First-principles data

When gaseous MoCl2(CO) (name: carbonyldichloromolybdenum) is calculated with binary-encounter-Bethe (BEB) theory on G0W0 levels//ωB97X-D3(BJ) (remark: not checked against measurements; a ground state's spin is unsure), the total ionization cross section at an incident electron energy of 70 eV is 15.4 Å², the total ionization cross section at an incident electron energy of 100 eV is 14.9 Å², the total ionization cross section at an incident electron energy of 200 eV is 11.8 Å², the total ionization cross section at an incident electron energy of 500 eV is 6.91 Å² and the total ionization cross section at an incident electron energy of 1000 eV is 4.19 Å². When gaseous Ga(OMe) (name: methoxogallium) is calculated with binary-encounter-Bethe (BEB) theory on G0W0 levels//ωB97X-D3(BJ) (remark: not checked against measurements), the total ionization cross section at an incident electron energy of 70 eV is 8.28 Å², the total ionization cross section at an incident electron energy of 100 eV is 8.20 Å², the total ionization cross section at an incident electron energy of 200 eV is 6.83 Å², the total ionization cross section at an incident electron energy of 500 eV is 4.31 Å² and the total ionization cross section at an incident electron energy of 1000 eV is 2.73 Å². When gaseous SnHCl2 (name: dichlorohydridotin) is calculated with binary-encounter-Bethe (BEB) theory on G0W0 levels//ωB97X-D3(BJ) (remark: not checked against measurements), the total ionization cross section at an incident electron energy of 70 eV is 11.4 Å², the total ionization cross section at an incident electron energy of 100 eV is 10.7 Å², the total ionization cross section at an incident electron energy of 200 eV is 7.96 Å², the total ionization cross section at an incident electron energy of 500 eV is 4.44 Å² and the total ionization cross section at an incident electron energy of 1000 eV is 2.63 Å². We ran binary-encounter-Bethe (BEB) theory on G0W0 levels//ωB97X-D3(BJ) on gaseous BCl2(hmds) (name: (bis(trimethylsilyl)amino)dichloroborane) (remark: not checked against measurements) and found that its total ionization cross section at an incident electron energy of 70 eV is 36.4 Å², its total ionization cross section at an incident electron energy of 100 eV is 34.9 Å², its total ionization cross section at an incident electron energy of 200 eV is 27.0 Å², its total ionization cross section at an incident electron energy of 500 eV is 15.5 Å² and its total ionization cross section at an incident electron energy of 1000 eV is 9.29 Å².